{"compound": "β-phase Si3N4(0001) with surface group densities of 6.0 nm⁻² (NH2) and 6.0 nm⁻² (NH)", "system": "reaction N-Ti(NMe2)3* + NH3 → N-Ti(NH2)(NMe2)2* + HNMe2 (co-reactant's ligand exchange; following N-H* + Ti(NMe2)4 → N-Ti(NMe2)3* + HNMe2; the grafted Ti is bonded to one NH of the surface), 1.50 nm² surface cell", "method": "r2SCAN+rVV10", "d_Ti-N (new bond, final state) [Å]": 1.91}